Task: estimate the PBEsol result for a neutral missing Cu atom in Ga$_{3}$Cu$_{2}$Ca in P6/mmm, #191 (36-atom cell, from the pure elements).
Answer: defect formation enthalpy ΔH$_{f}$ 0.52 eV

Q: What does r2SCAN give for a neutral Ni vacancy (site 1 of 3) in MnFe2CoNi8 in P4/mmm (48-atom cell, from the pure elements)?
A: The defect formation enthalpy ΔH$_{f}$ is 2.00 eV.

Task: estimate the optB86b-vdW result for a neutral missing Pb atom (site 3 of 3) in HgPb$_{5}$Te$_{6}$ in C2/m, #12 (36-atom cell, from the pure elements) (remark: doubtful: it includes the strain energy of another functional's geometry).
Answer: defect formation enthalpy ΔH$_{f}$ 1.82 eV

Task: estimate the r2SCAN+D3(BJ) result for the neutral Se self-interstitial in Ga$_{2}$Se$_{3}$ in C2/m, #12 (30-atom cell, Ga-rich).
Answer: defect formation enthalpy ΔH$_{f}$ 2.02 eV

Task: estimate the r2SCAN+D4 result for neutral Te on the Hg site in HgRbCsTe in F$\bar{4}$3m, #216 (32-atom cell, from the pure elements) (remark: doubtful: it includes the strain energy of another functional's geometry).
Answer: defect formation enthalpy ΔH$_{f}$ 0.81 eV

Task: estimate the PBEsol result for a neutral missing K atom in UK$_{2}$O$_{4}$ in I4/mmm, #139 (35-atom cell, from the pure elements).
Answer: defect formation enthalpy ΔH$_{f}$ 3.82 eV

Task: estimate the LDA result for a neutral missing Se atom (site 1 of 4) in In$_{3}$Se$_{2}$S in P3m1, #156 (48-atom cell, from the pure elements) (remark: doubtful: it includes the strain energy of another functional's geometry).
Answer: defect formation enthalpy ΔH$_{f}$ 2.45 eV

Q: What does MACE-MPA-0 (machine-learned potential) give for a neutral missing Pt atom (next to 4 Ni and 8 Pt) in NiPdPt$_{6}$ in P4/mmm, #123 (32-atom cell, from the pure elements)?
A: The defect formation enthalpy ΔH$_{f}$ is 1.23 eV.

Q: What does SevenNet-0 (machine-learned potential) give for a neutral missing Zr atom (site 1 of 3) in Ga$_{6}$Zr$_{10}$C in P$\bar{3}$1m, #162 (34-atom cell, from the pure elements)?
A: The defect formation enthalpy ΔH$_{f}$ is 1.53 eV.

Q: What does PBEsol give for a neutral missing Ru atom in CoIr$_{2}$Ru in I$\bar{4}$m2, #119 (32-atom cell, from the pure elements) (remark: doubtful: the cells may be in different spin or electronic states, so their differences needn't come from the stated change)?
A: The defect formation enthalpy ΔH$_{f}$ is 1.75 eV.

Task: estimate the SevenNet-l3i5+D3(BJ) (machine-learned potential) result for a neutral missing Se atom (site 4 of 7) in Sn$_{3}$Zr$_{2}$S$_{3}$Se$_{7}$ in P1, #1 (30-atom cell, from the pure elements).
Answer: defect formation enthalpy ΔH$_{f}$ 1.26 eV

Task: estimate the HSE06 result for a neutral missing N atom (3-fold site) in SrGeN$_{2}$ in P2$_{1}$/c, #14 (32-atom cell, from the pure elements).
Answer: defect formation enthalpy ΔH$_{f}$ 2.33 eV

Task: estimate the HSE06 result for a neutral missing O atom in CuCs$_{5}$O$_{2}$Te in P4/mmm, #123 (36-atom cell, from the pure elements) (remark: doubtful: it includes the strain energy of another functional's geometry).
Answer: defect formation enthalpy ΔH$_{f}$ 4.24 eV

Q: What does r2SCAN give for neutral Si on the Ag site in AgBaSi in Immm, #71 (24-atom cell, from the pure elements)?
A: The defect formation enthalpy ΔH$_{f}$ is -0.47 eV.

Task: estimate the PBEsol result for a neutral Rh-on-V antisite in VRh2Pt in Ama2 (32-atom cell, from the pure elements).
Answer: defect formation enthalpy ΔH$_{f}$ 2.13 eV

Q: What does HSE06 give for neutral Ca on the Ba site (site 1 of 2) in Fe$_{2}$CaBa$_{3}$O$_{9}$ in P$\bar{3}$m1, #164 (30-atom cell, from the pure elements) (remark: doubtful: it includes the strain energy of another functional's geometry)?
A: The defect formation enthalpy ΔH$_{f}$ is 0.41 eV.

Q: What does r2SCAN give for neutral Si on the Ge site in GeSiO$_{4}$ in P$\bar{4}$2$_{1}$m, #113 (24-atom cell, from the pure elements) (remark: doubtful)?
A: The defect formation enthalpy ΔH$_{f}$ is -3.03 eV.

Task: estimate the r2SCAN+SOC result for neutral B in an interstitial position in CuTaGe$_{2}$ in P4/nmm, #129 (32-atom cell, from the pure elements) (remark: doubtful: it includes the strain energy of another functional's geometry).
Answer: defect formation enthalpy ΔH$_{f}$ 2.31 eV

Task: estimate the r2SCAN result for a neutral missing Pd atom (site 2 of 2) in Pd$_{3}$Zr in I4/mmm, #139 (32-atom cell, Zr-rich).
Answer: defect formation enthalpy ΔH$_{f}$ 1.10 eV

Q: What does r2SCAN give for neutral Al on the Cu site in Al$_{3}$Cu$_{2}$RhHf$_{3}$ in P31m, #157 (54-atom cell, from the pure elements)?
A: The defect formation enthalpy ΔH$_{f}$ is -0.39 eV.

Task: estimate the HSE06+D3(BJ) result for neutral Cu in an interstitial position in Ti$_{2}$Hf$_{2}$S$_{5}$Se$_{3}$ in Pm, #6 (24-atom cell, from the pure elements) (remark: doubtful: it includes the strain energy of another functional's geometry).
Answer: defect formation enthalpy ΔH$_{f}$ 0.08 eV

Task: estimate the LDA result for a neutral missing Sr atom in Ga$_{6}$Au$_{3}$Sr$_{2}$ in P31m, #157 (33-atom cell, from the pure elements) (remark: doubtful: it includes the strain energy of another functional's geometry).
Answer: defect formation enthalpy ΔH$_{f}$ 3.84 eV

Task: estimate the AM05 result for a neutral missing Cu atom in Cu$_{2}$AuMg in P4/mmm, #123 (32-atom cell, from the pure elements) (remark: doubtful: it includes the strain energy of another functional's geometry).
Answer: defect formation enthalpy ΔH$_{f}$ 0.89 eV

Q: What does r2SCAN give for a neutral missing Sn atom in SnPd$_{2}$SrAs in P4/nmm, #129 (30-atom cell, from the pure elements)?
A: The defect formation enthalpy ΔH$_{f}$ is 2.07 eV.

Task: estimate the PBEsol result for a neutral Ge vacancy (site 2 of 8) in Ge4Si in Cm (50-atom cell, Ge-rich).
Answer: defect formation enthalpy ΔH$_{f}$ 2.57 eV

Task: estimate the LDA result for a neutral missing Si atom (site 3 of 5) in Ge$_{4}$Si$_{7}$C in R3, #146 (24-atom cell, from the pure elements) (remark: doubtful: it includes the strain energy of another functional's geometry).
Answer: defect formation enthalpy ΔH$_{f}$ 2.45 eV

Task: estimate the SG4 result for a neutral missing Se atom (site 1 of 9) in Ti$_{2}$Hf$_{3}$Se$_{9}$Te in P3m1, #156 (45-atom cell, from the pure elements) (remark: doubtful: it includes the strain energy of another functional's geometry).
Answer: defect formation enthalpy ΔH$_{f}$ 3.42 eV

Task: estimate the PBEsol result for a neutral missing Pb atom (site 2 of 4) in ZnSnPb$_{4}$Te$_{6}$ in P1, #1 (36-atom cell, from the pure elements).
Answer: defect formation enthalpy ΔH$_{f}$ 1.54 eV

Task: estimate the PET-OMat-S (machine-learned potential) result for a neutral missing Co atom (site 1 of 3) in Co$_{3}$Fe$_{13}$ in P4/mmm, #123 (32-atom cell, Co-rich).
Answer: defect formation enthalpy ΔH$_{f}$ 2.31 eV

Task: estimate the PBEsol result for a neutral Te vacancy (next to 3 Pb and 3 Sn) in MgPb3Sn2Te6 in P-1 (36-atom cell, from the pure elements).
Answer: defect formation enthalpy ΔH$_{f}$ 2.09 eV

Task: estimate the PBEsol result for neutral Sn on the In site (site 1 of 4) in Sn$_{2}$In$_{6}$Ag$_{3}$Au$_{5}$ in Pmm2, #25 (32-atom cell, from the pure elements).
Answer: defect formation enthalpy ΔH$_{f}$ -0.06 eV

Q: What does GAM give for a neutral missing Zn atom in InZnNiTi in F$\bar{4}$3m, #216 (32-atom cell, from the pure elements) (remark: doubtful: it includes the strain energy of another functional's geometry)?
A: The defect formation enthalpy ΔH$_{f}$ is 0.55 eV.